formula, space group, case, theory, remark, result
YScSe, "P4/nmm, no. 129", -, DFT (LDA), -, density of states within about 0.2 eV of the Fermi level 0.763 states/eV per atom
TaWAs2, "Imm2, no. 44", -, AM05, -, calculated band gap 0.00 eV
Ge5Se7, "C2/m, no. 12", "+3% uniaxial strain along [100], other dimensions held", SevenNet-0 (machine-learned potential), -, "energy relative to the unstrained cell 2.465 meV/atom; uniaxial stress, positive in tension 1.001 GPa"
SnW2O8, "P-3m1, no. 164", -, HSE06+D3(BJ), -, calculated smallest direct gap 5.734 eV
Be2HgZn2Se5, R3m, +1.5% uniaxial strain along [11-20], DFT-PBEsol, -, volume 21.5 Å³/atom
ordered Sr0.5Ca1.5CoAgN, "Fmmm, no. 69", -, PBEsol+DMFT, -, largest lasting moment of a d shell in the paramagnet 0.402 μB; largest instantaneous moment of a d shell 1.495 μB; mass enhancement of the quasiparticles 1.466
InGeS3, "C2/m, no. 12", at 1.5 GPa, PET-OMat-S+D3(BJ) (machine-learned potential), -, volume 21.5 Å³/atom
BaCuAsF, P4/nmm, -, DFT-HSE06, doubtful: it includes the strain energy of another functional's geometry, energy of formation -1.85 eV/atom